At the rev-vdW-DF2 level, a neutral Te vacancy (site 1 of 3) in WMoSeTe3 in P3m1 (24-atom cell, from the pure elements) shows an E_form of 2.53 eV.
At the DFT-PBE level, the neutral As vacancy (site 2 of 2) in Cu6Hg3As4S12 in R3, #146 (supercell size: 25 atoms, reference: pure elements) shows an E_form of 1.51 eV.
According to DFT-PBE, a neutral Si-on-Ti antisite (site 2 of 3) in NbTi3Si4 in Pmmm (32-atom cell, from the pure elements) has an E_form of 1.34 eV.
According to MACE-MPA-0 (machine-learned potential), the neutral Si vacancy (site 1 of 7) in SnSi7 in Cm, #8 (32-atom cell, Si-rich growth conditions) has an E_form of 2.56 eV.